Relaxed structures from a DFT study of Au on Ga's site at the As core of the 30° Shockley partial in GaAs (F-43m)

They can include metastable forms and reference structures, such as a clean host or a free molecule. Learned potentials proposed many of the starting structures, and made any amorphous part.

The defect in the dipole's cell (As288AuGa287), relaxed in r2SCAN:
576
Lattice="21.4436 -19.6645 0.9696 20.3312 19.6645 -0.8532 0 0 16.0337" pbc="T T T"
As 12.492 9.397 -0.378
Ga 28.719 10.22 -0.276
As 17.177 6.11 -0.201
As 24.148 6.121 -0.155
Ga 19.502 6.927 -0.162
Ga 26.454 6.935 -0.205
As 19.483 9.384 -0.169
As 26.423 9.386 -0.203
Ga 14.826 10.207 -0.244
Ga 21.802 10.202 -0.158
As 14.856 12.67 -0.212
As 21.807 12.658 -0.118
Ga 17.188 13.483 -0.133
Ga 24.117 13.479 -0.139
As 24.142 15.934 -0.058
As 17.254 15.94 -0.045
Ga 19.585 16.776 -0.013
Ga 26.863 -2.857 0.229
As 12.927 -0.629 0.155
As 31.645 -3.585 0.388
Ga 13.018 -3.035 0.357
Ga 10.72 -6.312 0.492
Ga 31.625 -6.067 0.486
As 10.75 -3.906 0.519
As 8.387 -7.012 0.616
Ga 6.104 -2.891 0.751
Ga 34.002 -2.808 0.859
As 6.135 -0.42 0.905
Ga 3.895 0.446 0.986
As 41.226 -0.425 1.107
Ga 38.936 0.41 1.165
As 4.209 2.889 1.208
As 34.165 -0.367 1.281
Ga 6.566 3.697 1.271
As 6.63 6.151 1.362
Ga 34.488 3.747 1.508
As 34.525 6.189 1.542
Ga 8.983 6.917 1.531
As 11.412 2.769 1.627
Ga 11.328 10.248 1.601
As 32.189 2.995 1.675
As 13.679 6.112 1.696
Ga 29.906 6.994 1.677
As 29.889 9.433 1.704
Ga 13.72 3.65 1.762
Ga 27.678 3.678 1.847
As 27.619 6.133 1.791
Ga 16.006 6.932 1.788
Ga 22.985 6.93 1.848
As 15.997 9.391 1.773
As 22.957 9.383 1.843
Ga 18.323 10.206 1.833
Ga 25.266 10.197 1.81
As 25.259 12.648 1.847
As 9.551 -0.64 1.911
As 30.046 -0.408 1.95
As 18.411 2.847 1.884
As 25.38 2.855 1.903
Ga 20.729 3.662 1.904
As 20.67 6.115 1.851
As 18.34 12.663 1.873
Ga 20.66 13.484 1.897
As 23.221 -0.421 2.038
Ga 18.548 0.399 2.042
Ga 25.521 0.403 2.001
As 20.711 15.94 1.985
Ga 23.027 16.775 1.974
As 16.238 -0.432 2.077
Ga 11.759 0.353 2.074
As 18.728 -16.79 2.212
Ga 21.038 -15.958 2.179
As 21.047 -3.688 2.186
Ga 16.415 -2.881 2.22
Ga 23.358 -2.871 2.184
As 21.104 -13.503 2.253
Ga 16.497 -12.672 2.317
Ga 23.424 -12.683 2.26
As 16.503 -10.224 2.344
As 23.449 -10.227 2.287
Ga 18.811 -9.409 2.294
Ga 25.773 -9.412 2.325
As 18.792 -6.957 2.277
As 25.768 -6.956 2.299
Ga 21.103 -6.14 2.255
As 28.054 -3.678 2.276
Ga 30.375 -2.821 2.314
Ga 14.168 -6.201 2.384
Ga 28.094 -6.134 2.368
As 14.145 -3.761 2.37
Ga 32.172 0.655 2.376
As 30.45 -10.266 2.466
Ga 11.874 -9.446 2.48
As 11.86 -7.005 2.515
As 32.794 -6.939 2.525
Ga 9.557 -3.038 2.469
Ga 7.229 -6.208 2.636
As 7.245 -3.766 2.7
Ga 35.136 -6.154 2.75
As 35.192 -3.695 2.84
Ga 7.465 0.42 2.812
Ga 37.548 -2.893 2.938
As 2.829 -0.425 2.996
Ga 0.545 0.419 3.047
As 37.791 -0.439 3.151
Ga 35.508 0.365 3.247
As 7.782 2.836 3.259
As 35.614 2.855 3.463
Ga 10.17 3.568 3.563
As 10.162 6.058 3.568
Ga 33.377 6.987 3.568
As 12.494 9.399 3.633
Ga 31.082 3.846 3.69
As 31.048 6.261 3.685
Ga 12.489 6.923 3.675
Ga 28.735 10.221 3.73
As 14.918 2.845 3.815
As 28.84 2.861 3.839
As 17.184 6.119 3.81
As 24.155 6.122 3.85
Ga 19.507 6.934 3.849
Ga 26.461 6.946 3.801
As 19.488 9.389 3.839
As 26.43 9.397 3.804
Ga 14.826 10.215 3.765
As 14.848 12.678 3.8
As 21.909 2.852 3.918
Ga 17.243 3.665 3.874
Ga 24.214 3.668 3.899
Ga 21.805 10.207 3.851
As 21.816 12.664 3.89
Ga 17.18 13.485 3.88
Ga 24.13 13.485 3.869
As 24.18 15.944 3.947
As 19.753 -0.421 4.04
As 26.63 -0.422 4.047
Ga 22.052 0.402 4.025
Ga 28.915 0.381 3.974
As 17.236 15.941 3.976
Ga 19.564 16.773 4.003
Ga 15.058 0.401 4.073
As 22.178 -16.783 4.178
Ga 17.575 -15.965 4.235
Ga 24.505 -15.95 4.188
As 17.585 -3.696 4.221
As 24.534 -3.691 4.211
Ga 19.883 -2.871 4.181
Ga 26.851 -2.865 4.244
As 12.745 -0.449 4.209
As 17.637 -13.506 4.305
As 24.581 -13.495 4.267
Ga 19.947 -12.686 4.266
Ga 26.912 -12.679 4.326
As 19.965 -10.229 4.295
As 26.949 -10.219 4.343
Ga 22.281 -9.411 4.287
As 22.267 -6.957 4.267
Ga 17.635 -6.148 4.285
Ga 24.587 -6.144 4.287
Ga 12.947 -2.895 4.332
Ga 15.354 -9.429 4.369
Ga 29.286 -9.409 4.443
As 15.339 -6.986 4.37
As 29.3 -6.935 4.396
As 31.662 -3.584 4.392
As 13.049 -10.243 4.451
Ga 10.676 -6.154 4.516
Ga 31.631 -6.068 4.49
As 10.647 -3.68 4.549
As 8.385 -6.997 4.623
Ga 6.168 -2.905 4.75
Ga 34.043 -2.846 4.851
As 6.396 -0.44 4.865
Ga 32.257 0.65 4.86
Ga 4.078 0.419 4.963
As 41.152 -0.427 5.14
Ga 38.865 0.412 5.208
As 4.242 2.877 5.204
As 34.38 -0.433 5.276
Ga 6.59 3.685 5.259
As 6.642 6.145 5.357
Ga 34.508 3.752 5.488
Ga 8.986 6.928 5.532
As 32.226 2.975 5.64
As 34.533 6.193 5.553
Ga 11.328 10.255 5.609
As 11.381 2.781 5.681
As 13.674 6.111 5.713
Ga 29.902 7.006 5.715
As 29.89 9.442 5.726
Ga 13.719 3.646 5.786
Ga 27.669 3.684 5.824
As 27.615 6.139 5.799
Ga 16.007 6.933 5.799
As 15.998 9.392 5.78
Ga 18.325 10.206 5.84
Ga 25.27 10.198 5.82
As 30.243 -0.351 5.943
As 18.437 2.856 5.896
As 25.373 2.856 5.911
Ga 20.748 3.67 5.914
As 20.681 6.122 5.859
Ga 22.993 6.935 5.854
As 22.961 9.387 5.851
As 25.261 12.648 5.861
As 18.345 12.662 5.878
Ga 20.665 13.485 5.902
As 16.312 -0.425 6.041
Ga 18.6 0.408 6.026
Ga 25.484 0.403 6.034
As 20.72 15.941 5.983
Ga 23.035 16.781 5.968
As 23.195 -0.423 6.056
As 18.712 -16.789 6.224
Ga 21.026 -15.956 6.191
As 21.046 -3.689 6.199
Ga 16.418 -2.876 6.212
Ga 23.355 -2.872 6.195
As 21.099 -13.501 6.263
Ga 16.504 -12.672 6.328
Ga 23.417 -12.674 6.269
As 23.449 -10.219 6.294
Ga 18.814 -9.408 6.306
Ga 25.775 -9.402 6.334
As 18.792 -6.957 6.292
As 25.776 -6.944 6.306
Ga 21.103 -6.141 6.267
As 14.128 -3.712 6.315
As 28.077 -3.657 6.279
Ga 30.404 -2.784 6.312
Ga 11.633 0.387 6.278
As 16.506 -10.223 6.365
Ga 14.166 -6.165 6.367
Ga 28.105 -6.118 6.371
As 30.451 -10.259 6.472
Ga 11.878 -9.447 6.458
As 11.87 -7.007 6.464
As 32.792 -6.933 6.535
Ga 7.232 -6.211 6.652
As 7.232 -3.77 6.742
Ga 9.53 -3.002 6.665
Ga 35.132 -6.149 6.77
As 35.178 -3.69 6.876
As 2.867 -0.417 6.937
Ga 37.529 -2.88 6.96
Ga 0.579 0.421 7.005
Ga 7.355 0.439 6.978
As 37.707 -0.42 7.209
As 9.527 -0.603 7.286
Ga 35.412 0.442 7.337
As 7.752 2.862 7.283
As 35.598 2.9 7.484
Ga 10.146 3.611 7.595
As 10.151 6.09 7.579
Ga 33.371 6.997 7.577
As 12.495 9.41 7.641
Ga 31.084 3.73 7.676
As 31.069 6.184 7.684
Ga 12.487 6.937 7.686
Ga 28.726 10.23 7.742
As 14.95 2.856 7.824
As 28.812 2.887 7.837
As 17.197 6.134 7.819
Ga 26.458 6.94 7.813
As 19.492 9.396 7.849
As 26.429 9.392 7.814
Ga 14.831 10.216 7.773
As 14.858 12.676 7.805
Ga 29 0.442 7.907
As 21.915 2.853 7.933
Ga 17.264 3.683 7.88
Ga 24.219 3.673 7.911
As 24.152 6.125 7.861
Ga 19.518 6.943 7.857
Ga 21.808 10.209 7.86
As 21.811 12.664 7.9
Ga 17.191 13.487 7.884
Ga 24.121 13.481 7.878
As 26.699 -0.408 8.024
Ga 15.225 0.419 8.046
Ga 22.042 0.402 8.045
As 17.256 15.943 7.974
As 24.146 15.935 7.958
Ga 19.588 16.777 8.007
As 19.747 -0.416 8.057
As 22.186 -16.783 8.174
Ga 24.512 -15.951 8.181
As 17.572 -3.69 8.227
As 24.544 -3.682 8.217
Ga 19.875 -2.867 8.189
Ga 26.864 -2.856 8.244
As 12.981 -0.446 8.169
Ga 17.577 -15.963 8.252
As 17.639 -13.506 8.317
As 24.583 -13.496 8.265
Ga 19.949 -12.684 8.278
Ga 26.915 -12.686 8.323
As 19.971 -10.228 8.304
As 26.949 -10.223 8.347
Ga 22.286 -9.408 8.297
As 22.275 -6.954 8.276
Ga 17.625 -6.142 8.293
Ga 24.594 -6.136 8.294
Ga 12.997 -2.907 8.332
Ga 15.337 -9.408 8.375
Ga 29.281 -9.401 8.445
As 15.316 -6.953 8.374
As 29.295 -6.929 8.404
As 31.645 -3.584 8.405
As 13.028 -10.217 8.464
Ga 10.735 -6.295 8.511
Ga 31.625 -6.065 8.501
As 10.767 -3.885 8.533
As 8.398 -7.001 8.632
Ga 6.109 -2.895 8.763
Ga 34.002 -2.808 8.875
As 6.151 -0.421 8.909
Ga 3.909 0.446 9
As 41.227 -0.425 9.129
Ga 38.936 0.409 9.185
As 4.21 2.891 9.217
As 34.164 -0.366 9.298
Ga 6.565 3.699 9.272
As 6.629 6.156 9.371
Ga 34.488 3.747 9.526
Ga 8.97 6.956 9.536
As 34.526 6.189 9.56
Ga 11.328 10.259 9.617
As 11.419 2.835 9.661
As 32.189 2.996 9.692
As 13.69 6.138 9.715
Ga 29.909 7.003 9.695
As 29.894 9.445 9.724
As 9.61 -0.597 9.818
Ga 13.743 3.682 9.784
As 27.623 6.14 9.809
Ga 16.019 6.95 9.806
As 16.004 9.405 9.791
Ga 18.33 10.215 9.85
Ga 25.276 10.209 9.827
As 18.439 2.861 9.909
As 25.382 2.858 9.921
Ga 20.75 3.676 9.925
Ga 27.68 3.682 9.865
As 20.683 6.128 9.87
Ga 22.995 6.941 9.866
As 22.966 9.394 9.861
As 18.346 12.671 9.891
As 25.272 12.661 9.864
Ga 20.666 13.49 9.915
As 30.043 -0.407 9.966
Ga 25.523 0.405 10.018
As 20.72 15.945 10.004
Ga 23.037 16.779 9.992
As 16.334 -0.419 10.077
As 23.224 -0.418 10.055
Ga 11.799 0.438 10.115
Ga 18.615 0.414 10.058
As 18.728 -16.792 10.23
Ga 21.038 -15.958 10.196
As 21.05 -3.686 10.202
Ga 16.425 -2.87 10.231
Ga 23.361 -2.868 10.201
As 21.105 -13.503 10.27
Ga 16.498 -12.673 10.334
Ga 23.424 -12.682 10.276
As 23.45 -10.226 10.303
Ga 18.814 -9.408 10.31
Ga 25.773 -9.409 10.34
As 18.795 -6.956 10.293
As 25.768 -6.953 10.315
Ga 21.106 -6.138 10.271
As 28.054 -3.676 10.292
Ga 30.375 -2.819 10.331
As 16.506 -10.223 10.36
Ga 14.158 -6.139 10.392
Ga 28.094 -6.132 10.383
As 14.124 -3.675 10.359
Ga 32.17 0.655 10.392
As 30.444 -10.239 10.477
Ga 11.878 -9.426 10.501
As 11.865 -6.978 10.541
As 32.795 -6.93 10.542
Ga 9.571 -2.983 10.464
Ga 7.243 -6.187 10.651
As 7.266 -3.742 10.714
Ga 35.138 -6.15 10.768
Ga 7.51 0.428 10.791
As 35.194 -3.692 10.858
Ga 37.55 -2.891 10.957
As 2.845 -0.421 11.012
Ga 0.556 0.42 11.065
As 37.79 -0.438 11.169
Ga 35.508 0.365 11.264
As 7.774 2.851 11.258
As 35.615 2.855 11.48
Ga 10.13 3.649 11.556
As 10.147 6.118 11.566
Ga 33.378 6.991 11.584
Ga 31.083 3.848 11.707
As 31.05 6.264 11.701
Ga 12.486 6.937 11.69
As 12.495 9.411 11.65
Ga 28.743 10.241 11.749
As 14.939 2.864 11.828
As 17.193 6.133 11.827
Ga 26.467 6.956 11.819
As 26.439 9.41 11.821
Ga 14.827 10.22 11.783
As 14.85 12.682 11.818
As 21.918 2.856 11.94
As 28.841 2.863 11.856
Ga 17.26 3.683 11.893
Ga 24.22 3.674 11.919
As 24.162 6.13 11.868
Ga 19.516 6.944 11.867
As 19.494 9.398 11.857
Ga 21.812 10.215 11.869
As 21.825 12.672 11.907
Ga 17.182 13.487 11.898
Ga 24.139 13.495 11.886
Ga 15.159 0.424 12.04
Ga 28.914 0.381 11.992
As 17.239 15.943 11.994
As 24.198 15.955 11.966
Ga 19.567 16.774 12.019
As 19.774 -0.417 12.07
As 26.629 -0.421 12.067
Ga 22.067 0.404 12.051
As 22.181 -16.782 12.193
Ga 24.507 -15.949 12.201
As 17.588 -3.694 12.233
As 24.534 -3.69 12.229
Ga 19.887 -2.869 12.196
As 12.862 -0.345 12.215
Ga 17.577 -15.966 12.251
As 17.639 -13.507 12.32
As 24.582 -13.495 12.283
Ga 19.949 -12.685 12.283
Ga 26.912 -12.676 12.338
As 19.967 -10.229 12.311
Ga 22.283 -9.41 12.304
As 22.268 -6.956 12.285
Ga 17.638 -6.145 12.299
Ga 24.588 -6.143 12.305
Ga 26.851 -2.865 12.262
As 26.949 -10.216 12.358
Ga 15.352 -9.416 12.375
As 15.336 -6.968 12.366
As 29.299 -6.928 12.415
As 31.662 -3.582 12.41
Ga 12.96 -2.82 12.366
As 13.05 -10.237 12.467
Ga 29.283 -9.401 12.462
Ga 10.683 -6.099 12.536
Ga 31.631 -6.064 12.508
As 8.398 -6.969 12.641
As 10.655 -3.601 12.567
Ga 6.188 -2.885 12.769
Ga 34.042 -2.845 12.869
As 6.445 -0.423 12.874
Ga 32.256 0.65 12.876
Ga 4.107 0.42 12.975
As 41.156 -0.426 13.155
Ga 38.868 0.413 13.225
As 4.242 2.879 13.219
As 34.379 -0.432 13.294
Ga 6.584 3.691 13.267
As 6.641 6.149 13.37
Ga 34.51 3.752 13.504
As 11.272 2.754 13.585
As 34.534 6.193 13.567
Ga 8.982 6.937 13.553
Ga 11.327 10.257 13.628
As 32.227 2.975 13.655
As 13.649 6.077 13.721
Ga 29.902 7.007 13.731
As 29.89 9.445 13.741
Ga 13.646 3.589 13.772
Ga 27.67 3.684 13.842
As 27.617 6.141 13.817
Ga 15.989 6.911 13.813
As 15.988 9.378 13.797
Ga 25.277 10.21 13.837
As 18.435 2.853 13.915
As 25.374 2.856 13.93
Ga 20.746 3.671 13.933
As 20.682 6.124 13.877
Ga 22.995 6.939 13.871
As 22.966 9.393 13.868
Ga 18.319 10.197 13.857
As 18.342 12.657 13.895
As 25.274 12.665 13.878
Ga 20.664 13.483 13.918
As 30.243 -0.351 13.961
As 20.722 15.94 13.999
Ga 23.039 16.782 13.983
As 16.316 -0.429 14.056
As 23.195 -0.423 14.084
Ga 18.603 0.405 14.051
Ga 25.485 0.403 14.057
As 18.714 -16.788 14.242
Ga 21.029 -15.956 14.208
As 21.045 -3.688 14.217
Ga 16.42 -2.881 14.227
Ga 23.355 -2.872 14.214
As 21.101 -13.501 14.28
Ga 16.504 -12.669 14.34
Ga 23.42 -12.675 14.286
As 23.45 -10.22 14.312
Ga 18.814 -9.407 14.322
As 18.791 -6.955 14.308
As 25.777 -6.945 14.324
Ga 21.102 -6.14 14.284
As 14.131 -3.724 14.322
As 28.077 -3.658 14.298
Ga 30.403 -2.784 14.33
Au 11.604 0.334 14.279
As 16.506 -10.22 14.372
Ga 25.776 -9.403 14.353
Ga 14.17 -6.174 14.37
Ga 28.106 -6.119 14.392
As 30.448 -10.252 14.492
Ga 11.876 -9.439 14.47
As 11.867 -6.996 14.475
As 32.791 -6.932 14.554
Ga 7.248 -6.181 14.671
Ga 9.565 -2.913 14.702
Ga 35.132 -6.149 14.788
As 7.261 -3.729 14.768
As 35.178 -3.69 14.893
As 2.876 -0.415 14.946
Ga 37.529 -2.88 14.977
Ga 0.585 0.421 15.018
Ga 7.352 0.457 15.02
As 37.708 -0.42 15.223
As 7.728 2.876 15.302
Ga 35.412 0.443 15.353
As 9.533 -0.518 15.46
As 35.599 2.901 15.5
Ga 10.135 3.566 15.572
As 10.149 6.063 15.588
Ga 33.371 6.994 15.59
Ga 31.085 3.729 15.692
As 31.068 6.182 15.698
Ga 12.478 6.919 15.698
As 14.894 2.814 15.819
Ga 29.002 0.441 15.925
As 28.813 2.886 15.854
Ga 17.221 3.653 15.886
Ga 24.215 3.669 15.929
As 26.702 -0.409 16.043
Ga 15.139 0.369 16.028
As 21.91 2.849 15.951
As 19.728 -0.42 16.09
Ga 22.028 0.398 16.071
As 22.189 -16.783 16.192
Ga 24.516 -15.952 16.201
As 17.567 -3.692 16.247
As 24.544 -3.684 16.235
Ga 19.87 -2.871 16.207
Ga 17.577 -15.961 16.267
As 17.638 -13.503 16.332
As 24.585 -13.497 16.283
Ga 19.948 -12.683 16.294
Ga 26.919 -12.69 16.342
As 19.969 -10.228 16.321
Ga 22.285 -9.409 16.314
As 22.274 -6.954 16.293
Ga 17.623 -6.145 16.311
Ga 24.594 -6.138 16.312
As 26.95 -10.227 16.366
Ga 15.34 -9.417 16.385
As 15.317 -6.967 16.382
As 29.295 -6.935 16.425
As 13.028 -10.22 16.474
Ga 29.283 -9.409 16.471
